clathrate-I Au₃Ba₄Si₂₀ (100), terminated by Ba₃Au₂Si₄ over 2 Si and, on the other side, terminated by 2 Si over 4 Si by r2SCAN -> surface energy γ̄ (mean of top and bottom surfaces) 1.03 J m-2, average isotropic surface stress (positive = tensile) -0.3 N/m
ordered W₀.₅Mo₀.₅S₂ (space group Cmm2, No. 35), small hole polaron by r2SCAN+rVV10 (remark: no self-trapped carrier was found) -> E_trap 0.00 eV
GaAuV (100) (space group P4/nmm, No. 129), terminated by GaAuV over GaAuV by r2SCAN -> Δz of surface V (positive away from the slab center) 0.00 angstrom, Δz of surface Au (positive away from the slab center) -0.17 angstrom, Δz of surface Ga (positive away from the slab center) -0.01 angstrom
alpha-quartz SiO₂ (space group P3₂21, No. 154), fluorine–magnesium defect pair (F_O–Mg_Si) by r2SCAN (remark: the host may rearrange around F_O–Mg_Si(+2); the host may rearrange around Mg_Si(+1); a lower state of Mg_Si(+1) may be missing) -> E_bind (energy released on pairing) for F_O⁺ + Mg_Si⁺ → (F_O–Mg_Si)²⁺ 1.32 eV
cubic AlP (100), terminated by a half-occupied layer of Al over P, from the bulk band edges by HSE06 -> VBM depth below vacuum 5.95 eV
Er2Pd2In (space group P4/mbm), (110) surface, ending in Er over 2 In by r2SCAN -> work function Φ 3.53 eV
K3Ho(PO4)2 (space group P21/m), (001) surface, ending in O over K by r2SCAN -> surface energy 0.68 J m-2
Ti₂MnO₄ (110) (space group I4₁/a, No. 88), terminated by O over Ti₂O₂, from the bulk band edges by r2SCAN+U -> electron affinity χ 2.92 eV
CaMg2Sb2 (space group P-3m1), (10-11) surface, ending in Mg over Sb, from the bulk band edges by HSE06 -> electron affinity χ 2.59 eV
leiteite ZnAs₂O₄, native arsenic interstitial by r2SCAN+rVV10 with HSE06 band edges -> (+/3+) thermodynamic transition level above the valence band edge 1.44 eV, (+/3+) thermodynamic transition level below the conduction band edge 3.41 eV, (0/+) thermodynamic transition level above the valence band edge 2.51 eV, (0/+) thermodynamic transition level below the conduction band edge 2.33 eV, (-/0) thermodynamic transition level above the valence band edge 2.76 eV, (-/0) thermodynamic transition level below the conduction band edge 2.08 eV
NbOCl₂ (space group C2, No. 5) by r2SCAN+rVV10 -> layer exfoliation energy 14.1 meV/Å², exfoliation energy E_exf 46 meV atom⁻¹, ionisation energy of the monolayer 6.30 eV, electron affinity of an isolated layer 5.16 eV
CaF₂ (space group Fm3̄m, No. 225), fluorine-site vacancy by HSE06 -> defect magnetic moment μ in the q = +1 state 0 μ_B, defect magnetic moment μ in the q = 0 state 1 μ_B, defect magnetic moment μ in the q = -1 state 0 μ_B
Al₁₆Ir₇Sc₆ (100) (space group Fm3̄m, No. 225), terminated by 4 Al over Sc by r2SCAN -> work function Φ 4.11 eV
Ta₂Ca₂O₇ (010) (space group C2/m, No. 12), terminated by Ca over 2 O by r2SCAN -> occupied surface-state level above the bulk VBM 0.17 eV, mean tensile surface stress (τ_11 + τ_22)/2 0.2 N/m
AgMoO2(PO4) (space group P21/c), interstitial Ag by HSE06 (remark: further charges may be stable) -> (0/+) thermodynamic transition level above the valence band edge 2.71 eV, (0/+) thermodynamic transition level below the conduction band edge 0.65 eV
benitoite-type BaSi₄O₉, aluminum on the silicon site, Wyckoff position 2c at (1/3, 2/3, 0) by r2SCAN with HSE06 band edges (remark: further charges may be stable) -> no. of unpaired e⁻ (charge 0) 1, no. of unpaired e⁻ (charge -1) 0.00
SnPd₅P (001) (space group P4/mmm, No. 123), terminated by a half-occupied layer of P over 2 Pd by r2SCAN -> mean tensile surface stress (τ_11 + τ_22)/2 0.9 N/m
bixbyite In₂O₃ (space group Ia3̄, No. 206), magnesium–vacancy defect pair (Mg_In–V_In) by HSE06 -> defect magnetic moment μ in the q = 0 state 2 μ_B, defect magnetic moment μ in the q = -1 state 1 μ_B, defect magnetic moment μ in the q = -3 state 1 μ_B
monoclinic fergusonite NbLuO₄, lutetium-site vacancy by HSE06 -> (+/2+) thermodynamic transition level above the valence band edge 1.18 eV, (+/2+) thermodynamic transition level below the conduction band edge 4.05 eV, (0/+) thermodynamic transition level above the valence band edge 1.18 eV, (0/+) thermodynamic transition level below the conduction band edge 4.05 eV, (-/0) thermodynamic transition level above the valence band edge 1.38 eV, (-/0) thermodynamic transition level below the conduction band edge 3.85 eV
AlCoCl₆ (space group C2, No. 5) by r2SCAN+U+rVV10 -> layer thickness between outermost atomic planes 2.60 angstrom, layer-to-layer distance in the crystal 5.73 angstrom, minimum interlayer atom–atom distance 3.62 angstrom
ZrSi₂ (111) (space group Fddd, No. 70), terminated by Si over Si and Zr by r2SCAN -> Δz of surface Si (positive away from the slab center) -0.57 angstrom
CuLuSrS₃ (space group Cmcm, No. 63), strontium-site vacancy by r2SCAN with HSE06 band edges (remark: further charges may be stable) -> (2-/-) thermodynamic transition level above the valence band edge 0.44 eV, (2-/-) thermodynamic transition level below the conduction band edge 1.83 eV
GeP₂Se₆ (space group R3, No. 146) by r2SCAN+rVV10 -> layer exfoliation energy 17.8 meV/Å², exfoliation energy E_exf 67 meV atom⁻¹, ionisation energy of the monolayer 5.97 eV, electron affinity of an isolated layer 5.04 eV
AlTaMn₂ (111) (space group Fm3̄m, No. 225), terminated by Ta over Mn and, on the other side, terminated by Mn over Al by r2SCAN -> surface energy γ̄ (mean of top and bottom surfaces) 2.41 J m-2, average isotropic surface stress (positive = tensile) 1.6 N/m